First-principles data

## phenacite-type Ge3N4
DFT-PBEsol results
static dielectric constant κ: 10.2
experimental value: Ge3N4 (phase not stated): static permittivity = 6.5 (film)

## V3MoO6 (R3, #146)
r²SCAN+U, with HSE06's ε∞ results
static dielectric constant κ: 14.6

## SrGa4O7 (C2/c)
r²SCANh results
static dielectric constant κ: 9.1

## CsAsF4 (P21)
PBE0 results
static dielectric constant κ: 6.4

## Zn2TeS (I-42d)
HSEsol results
static dielectric constant κ: 9.4

## ordered AlSb0.5P0.5 (I-42d, #122)
HSEsol results
static dielectric constant κ: 10.7

## TiV2O4 (Fd-3m)
r²SCAN+U, with HSE06's ε∞ results
static dielectric constant κ: 9.8

## La4Au2O9 (Pbcn)
DFT-r2SCAN results
static dielectric constant κ: 16.1

## Bi3In5S12 (P-1)
DFT-HSE06 results
static dielectric constant κ: 51.8

## ordered Ba0.25Sr0.75O (Pm-3m, #221)
PBE0 results
static dielectric constant κ: 29.9

## MgZnSi2P4 (I-4)
r²SCANh results
static dielectric constant κ: 10.2

## β-Li3PO4
DFT-r2SCAN results
static dielectric constant κ: 5.4

## cuspidine-type La4Ga2O9
DFT-HSE06 results
static dielectric constant κ: 16.1

## LiLaW2O8 (P-1, #2)
r²SCANh results
static dielectric constant κ: 13.6

## Al2VO5 (Cmcm)
r²SCAN+U, with HSE06's ε∞ results
static dielectric constant κ: 17.3

## NaZn2InTe4 (I-42m, #121)
HSEsol results
static dielectric constant κ: 9.5

## Na2ZnGeO4 (Pc, #7)
r²SCAN+rVV10 results
static dielectric constant κ: 6.0

## Co2Mn3O8 (Pmn2_1, #31)
r²SCAN, with HSE06's ε∞ results
static dielectric constant κ: 14.1

## Ba3NbO6 (P1, #1)
r²SCAN+rVV10, with HSE06's ε∞ results
static dielectric constant κ: 20.7

## Mg5NiO6 (C2/m, #12)
r²SCAN, with HSE06's ε∞ results
static dielectric constant κ: 9.8

## BeSiP2 (I-42d, #122)
r²SCANh results
static dielectric constant κ: 9.4

## stannite-type Ag2ZnSnS4
HSEsol results
static dielectric constant κ: 8.7

## alpha-HfF4
r²SCAN0 results
static dielectric constant κ: 8.5

## rock-salt SrO (Fm-3m)
r²SCANh results
static dielectric constant κ: 16.3
experimental value: static permittivity = 13.3 (273 K, at 2 MHz)

## monoclinic Cu2GeS3
DFT-r2SCAN results
static dielectric constant κ: 13.9

## CuPt-ordered Ga0.5Al0.5As
r²SCAN+rVV10 results
static dielectric constant κ: 11.7

## CaAg2SiSe4 (I222)
r²SCANh results
static dielectric constant κ: 15.0

## Al5Sb3Te3 (Pmm2)
DFT-r2SCAN results
static dielectric constant κ: 10.4

## Mg2GaPN4 (Pmn2_1, #31)
DFT-r2SCAN results
static dielectric constant κ: 8.7

## Ba2OTe (P4/nmm, #129)
HSEsol results
static dielectric constant κ: 11.5

## CaRh2O4 (Pnma, #62)
DFT-r2SCAN results
static dielectric constant κ: 12.8

## Sr2Ga2O5 (Pbca, #61)
r²SCANh results
static dielectric constant κ: 10.8